Simulation summary

We ran r2SCAN+rVV10 on CPN<sub>3</sub> (P2<sub>1</sub>2<sub>1</sub>2<sub>1</sub>) and found that its net spin moment is 0.00 μB per atom.